| Crystal | Space group | System | observed | Theory | Computed band gap [eV] |
|---|---|---|---|---|---|
| triclinic ordered Zr0.5Ti0.5S2 | P-1 | - | - | GFN1-xTB (tight binding) | 0.40 |
| rhombohedral ordered Mg0.5Cd0.5Te | R3m | - | - | mBJ | 2.24 |
| BiOF | R-3m | - | BiOF (P4/nmm): band gap 3.4 eV | PBEsol+SOC | 2.72 |
| monoclinic NaSr2LaSe4 | P2/m | -1.5% biaxial strain in the (001) plane | - | M06-SX | 2.41 |
| rhombohedral BaSrBiAsO6 | R3 | - | - | HISS+SOC | 2.97 |
| orthorhombic Zn3SeTe2 | Imm2 | - | - | HSE06 | 2.05 |
| hexagonal ZrTiGe | P-62m | - | - | BLYP | 0.00 |
| monoclinic Zr2CoNi | P21/m | +0.5% biaxial strain in the (001) plane | - | r2SCAN+rVV10 | 0.00 |
| hexagonal Ti4GaB2S | P-6m2 | - | - | AM05 | 0.00 |
| monoclinic Li2LuBiTe4 | P2/m | - | - | CAM-B3LYP+SOC | 3.27 |
| tetragonal PbGe3Te8 | P422 | - | - | r2SCAN | 0.00 |
| monoclinic ordered Cs0.5K0.5HS | Pm | +2% biaxial strain in the (100) plane | - | optB88-vdW | 2.83 |
| monoclinic Ba2CuAgCd2S5 | Cm | +1.5% biaxial strain in the (001) plane | - | HSE06 | 1.96 |
| monoclinic Ge3Si6C | Cm | +1.5% uniaxial strain along [001] | - | HISS | 0.86 |
| rhombohedral perovskite potassium niobate | - | - | - | HSE06 | 3.68 |
| tetragonal Zr3Rh2Cu | P4/mmm | - | - | OFR2 | 0.00 |